DFT results

DFT-PBEsol predicts that tetragonal La2O6Sr3 in I4/mmm, no. 139 has a minimum optical phonon frequency ω_min at the Γ point (imaginary modes negative) of -144.9 cm^-1, an average high-frequency dielectric constant of 4.167, a zero-frequency electronic refractive index (directional average) of 2.041 and an optical anisotropy Δn (n_e − n_o) of 0.008.

BEEF-vdW predicts that Ba2SeH2 in I4/mmm has a minimum optical phonon frequency ω_min at the Γ point (imaginary modes negative) of 67.62 cm^-1.

DFT-PBEsol gives trigonal Au2Ga2GdSr in P-3m1, no. 164 a minimum optical phonon frequency ω_min at the Γ point (imaginary modes negative) of 67.75 cm^-1.

DFT-r2SCAN gives rhombohedral BeMgSe4Zn2 in R3m, no. 160 a minimum optical phonon frequency ω_min at the Γ point (imaginary modes negative) of 43.91 cm^-1.

PET-OMAD-S (machine-learned potential) predicts that rhombohedral HfNb4 in R-3m, no. 166 (on the lattice of TiNb4) has a minimum optical phonon frequency ω_min at the Γ point (imaginary modes negative) of 108.4 cm^-1.

MACE-MPA-0 (machine-learned potential) predicts that rhombohedral AgSn2 in R-3m, no. 166 (remark: doubtful: it relaxed to a cell whose proportions differ from the given one's by over 8%) has a minimum optical phonon frequency ω_min at the Γ point (imaginary modes negative) of 77.33 cm^-1.

DFT-PBEsol predicts that trigonal Co3Fe2Sn in P-3m1, no. 164 (on the lattice of Fe2Co3Ge) has a minimum optical phonon frequency ω_min at the Γ point (imaginary modes negative) of 154.3 cm^-1.

DFT-PBEsol gives tetragonal CHf2N3V2 in P4/mmm, no. 123 a minimum optical phonon frequency ω_min at the Γ point (imaginary modes negative) of 113.1 cm^-1.